Simulation summary

NbP4O12 (Pbcn, orthorhombic)
functional: DFT-r2SCAN
volume: 13.9 Å³/atom

Te3Se3 (R3)
functional: r2SCAN+rVV10
bulk modulus: 19 GPa

Sb2Te3 (1 0 0) (C2/m, monoclinic)
functional: r2SCAN+rVV10
surface energy: 0.21 J/m2

Ba2SrC6F5 (P-6m2, hexagonal)
functional: DFT-r2SCAN
density: 4.75 g/cm³
cohesive energy: 6.25 eV/atom
states at Fermi level: 0.121 per eV per atom

HoOs3IrP12 (R-3, rhombohedral), temperature: 300
functional: DFT-r2SCAN
remark: without scattering by electrons
lattice thermal conductivity in its best direction at 300 K by the Boltzmann equation in r2SCAN: 4.02 W/(m K)
mean lattice thermal conductivity with one isotope of each element at 300 K by the Boltzmann equation in r2SCAN: 4.07 W/(m K)
lattice thermal conductivity along a at 300 K by the Boltzmann equation in r2SCAN: 3.96 W/(m K)
lattice thermal conductivity along b at 300 K by the Boltzmann equation in r2SCAN: 3.96 W/(m K)
lattice thermal conductivity along c at 300 K by the Boltzmann equation in r2SCAN: 4.02 W/(m K)

BeZnSn2As4 (I-4, tetragonal)
functional: Boltzmann equation in r2SCAN
share of the lattice thermal conductivity that is tunnelling between modes at 300 K by the Boltzmann equation in r2SCAN: 0.25 %
ratio of the lattice thermal conductivity in r2SCAN at 300 K in the best direction to that in the worst: 1.2
lattice thermal conductivity in r2SCAN at 300 K in the worst direction: 16.63 W/(m K)
mean width of the phonons, as a share of their frequency, in r2SCAN at 300 K: 0.4 %
mean lattice thermal conductivity at 300 K by the Boltzmann equation in r2SCAN: 18.39 W/(m K)

Li2AlB2 (R-3m, rhombohedral)
functional: r2SCAN+rVV10
theoretical band gap: 0.00 eV

LaBi3Ge3Se3S9 (R3c, rhombohedral)
functional: DFT-r2SCAN
bulk modulus: 37 GPa

WS2 (P-62c)
functional: r2SCAN with independent particles and HSE06's gap
spread of the onset of absorption between polarisations: 0.62 eV
electronic permittivity by independent particles: 10.70
limiting solar efficiency of a film 500 nm thick: 6.8 %
absorption coefficient at 589 nm: 0.00 per μm
expt.: WS2 (3R, R3m): electronic permittivity = 6.8 (along c, 77 K, derived from reflectance at 0.83 um, liquid-nitrogen temperature)

Li5Sc2Ti6C3 (R-3m, rhombohedral)
functional: DFT-r2SCAN
theoretical band gap: 0.00 eV

anti-CdI2-type Ta2C
functional: HSE06, intrinsic part, bands filled at 300 K
spin Hall conductivity in HSE06: -1392 ħ/e S/cm
spin Hall conductivity in HSE06 with the spin along its own flow: 99 ħ/e S/cm

KZnP (P63/mmc, hexagonal)
functional: DFT-HSE06
theoretical least direct gap: 1.76 eV